Computed values

1. CsRb4H5 in Immm: r2SCAN+SOC SOC-induced valence-band spin splitting 0.00 meV, VB spin-splitting coefficient α 0.00 eV Å, spin splitting of the conduction band 0.00 meV, linear spin-splitting coefficient of the conduction band 0.00 eV Å
2. LiAg5Br2Cl4 in Amm2: r2SCAN+SOC SOC-induced valence-band spin splitting 4 meV, VB spin-splitting coefficient α 0.09 eV Å, spin splitting of the conduction band 0.00 meV
3. LiSr3SbO6 in R-3c: r2SCAN+SOC SOC-induced valence-band spin splitting 0.00 meV, VB spin-splitting coefficient α 0.00 eV Å, spin splitting of the conduction band 0.00 meV, linear spin-splitting coefficient of the conduction band 0.00 eV Å
4. USb2O6 in C2/m: r2SCAN+SOC SOC-induced valence-band spin splitting 0.00 meV, VB spin-splitting coefficient α 0.00 eV Å, spin splitting of the conduction band 0.00 meV, linear spin-splitting coefficient of the conduction band 0.00 eV Å
5. NaI·H2O in Pmma: r2SCAN+SOC SOC-induced valence-band spin splitting 0.00 meV, VB spin-splitting coefficient α 0.00 eV Å, spin splitting of the conduction band 0.00 meV, linear spin-splitting coefficient of the conduction band 0.00 eV Å
6. Cs2PoI6 in Fm-3m: r2SCAN+SOC SOC-induced valence-band spin splitting 0.00 meV, VB spin-splitting coefficient α 0.00 eV Å, spin splitting of the conduction band 0.00 meV, linear spin-splitting coefficient of the conduction band 0.00 eV Å
7. PdPtS2 in Pmna: r2SCAN+SOC SOC-induced valence-band spin splitting 0.00 meV, VB spin-splitting coefficient α 0.00 eV Å, spin splitting of the conduction band 0.00 meV, linear spin-splitting coefficient of the conduction band 0.00 eV Å
8. Li2AgVSe4 in I-4: r2SCAN+SOC SOC-induced valence-band spin splitting 18 meV, VB spin-splitting coefficient α 0.29 eV Å, spin splitting of the conduction band 0.00 meV
9. Na2LaInCl6 in R3: r2SCAN+SOC SOC-induced valence-band spin splitting 1 meV, spin splitting of the conduction band 12 meV, linear spin-splitting coefficient of the conduction band 0.08 eV Å
10. Cs2Pb2Si2O7 in P-3m1: r2SCAN+SOC SOC-induced valence-band spin splitting 0.00 meV, VB spin-splitting coefficient α 0.00 eV Å, spin splitting of the conduction band 0.00 meV, linear spin-splitting coefficient of the conduction band 0.00 eV Å
11. Sr4O(SeO3)Se2 in Pm: r2SCAN+SOC SOC-induced valence-band spin splitting 8 meV, VB spin-splitting coefficient α 0.06 eV Å, spin splitting of the conduction band 0.00 meV
12. magnesium arsenate in Cmce: r2SCAN+SOC SOC-induced valence-band spin splitting 0.00 meV, VB spin-splitting coefficient α 0.00 eV Å, spin splitting of the conduction band 0.00 meV, linear spin-splitting coefficient of the conduction band 0.00 eV Å
13. Ba4BiSbO8 in Cmmm: r2SCAN+SOC SOC-induced valence-band spin splitting 0.00 meV, VB spin-splitting coefficient α 0.00 eV Å, spin splitting of the conduction band 0.00 meV, linear spin-splitting coefficient of the conduction band 0.00 eV Å
14. MgGeF4 in C2: r2SCAN+SOC SOC-induced valence-band spin splitting 0.00 meV, spin splitting of the conduction band 0.00 meV
15. double perovskite Cs2BiCuCl6: r2SCAN+SOC SOC-induced valence-band spin splitting 0.00 meV, VB spin-splitting coefficient α 0.00 eV Å, spin splitting of the conduction band 0.00 meV, linear spin-splitting coefficient of the conduction band 0.00 eV Å
16. Ga2ZrBr4Cl2 in C2/m: r2SCAN+SOC SOC-induced valence-band spin splitting 0.00 meV, VB spin-splitting coefficient α 0.00 eV Å, spin splitting of the conduction band 0.00 meV, linear spin-splitting coefficient of the conduction band 0.00 eV Å
17. Rb2CeAg2Te4 in C2/m: r2SCAN+SOC SOC-induced valence-band spin splitting 0.00 meV, VB spin-splitting coefficient α 0.00 eV Å, spin splitting of the conduction band 0.00 meV, linear spin-splitting coefficient of the conduction band 0.00 eV Å
18. Cs3Hg2F7 in I4/mmm: r2SCAN+SOC SOC-induced valence-band spin splitting 0.00 meV, VB spin-splitting coefficient α 0.00 eV Å, spin splitting of the conduction band 0.00 meV, linear spin-splitting coefficient of the conduction band 0.00 eV Å
19. Rb2Ag2ThSe4 in C2/m: r2SCAN+SOC SOC-induced valence-band spin splitting 0.00 meV, VB spin-splitting coefficient α 0.00 eV Å, spin splitting of the conduction band 0.00 meV, linear spin-splitting coefficient of the conduction band 0.00 eV Å
20. C14H20O2S in P1: r2SCAN+SOC SOC-induced valence-band spin splitting 0.00 meV, spin splitting of the conduction band 0.00 meV
21. KBiCd2F8 in Pmmm: r2SCAN+SOC SOC-induced valence-band spin splitting 0.00 meV, VB spin-splitting coefficient α 0.00 eV Å, spin splitting of the conduction band 0.00 meV, linear spin-splitting coefficient of the conduction band 0.00 eV Å
22. NaLaGa4S8 in Fddd: r2SCAN+SOC SOC-induced valence-band spin splitting 0.00 meV, VB spin-splitting coefficient α 0.00 eV Å, spin splitting of the conduction band 0.00 meV, linear spin-splitting coefficient of the conduction band 0.00 eV Å
23. ordered Rb0.25K0.5Na0.25Br in Cmcm: r2SCAN+SOC SOC-induced valence-band spin splitting 0.00 meV, VB spin-splitting coefficient α 0.00 eV Å, spin splitting of the conduction band 0.00 meV, linear spin-splitting coefficient of the conduction band 0.00 eV Å
24. BaCu2O4 in I41/a: r2SCAN+SOC SOC-induced valence-band spin splitting 0.00 meV, VB spin-splitting coefficient α 0.00 eV Å, spin splitting of the conduction band 0.00 meV, linear spin-splitting coefficient of the conduction band 0.00 eV Å
25. Ca5Ge2P6 in Pbam: r2SCAN+SOC SOC-induced valence-band spin splitting 0.00 meV, VB spin-splitting coefficient α 0.00 eV Å, spin splitting of the conduction band 0.00 meV, linear spin-splitting coefficient of the conduction band 0.00 eV Å
26. C12H12F12 in P-1: r2SCAN+SOC SOC-induced valence-band spin splitting 0.00 meV, VB spin-splitting coefficient α 0.00 eV Å, spin splitting of the conduction band 0.00 meV, linear spin-splitting coefficient of the conduction band 0.00 eV Å
27. Dion–Jacobson layered perovskite RbPb2Nb3O10: r2SCAN+SOC SOC-induced valence-band spin splitting 0.00 meV, VB spin-splitting coefficient α 0.00 eV Å, spin splitting of the conduction band 0.00 meV, linear spin-splitting coefficient of the conduction band 0.00 eV Å
28. C17H13ClO2 in P21: r2SCAN+SOC SOC-induced valence-band spin splitting 0.00 meV, spin splitting of the conduction band 0.00 meV
29. Na6SnCl8 in Fm-3m: r2SCAN+SOC SOC-induced valence-band spin splitting 0.00 meV, VB spin-splitting coefficient α 0.00 eV Å, spin splitting of the conduction band 0.00 meV, linear spin-splitting coefficient of the conduction band 0.00 eV Å
30. SbO(PO4) in P2_12_12_1: r2SCAN+SOC SOC-induced valence-band spin splitting 0.00 meV, spin splitting of the conduction band 0.00 meV
31. NaLiRhF5 in C2/c: r2SCAN+SOC SOC-induced valence-band spin splitting 0.00 meV, VB spin-splitting coefficient α 0.00 eV Å, spin splitting of the conduction band 0.00 meV, linear spin-splitting coefficient of the conduction band 0.00 eV Å
32. La2AgGaTe5 in Cmc2_1: r2SCAN+SOC SOC-induced valence-band spin splitting 0.00 meV, VB spin-splitting coefficient α 0.13 eV Å, spin splitting of the conduction band 33 meV, linear spin-splitting coefficient of the conduction band 0.83 eV Å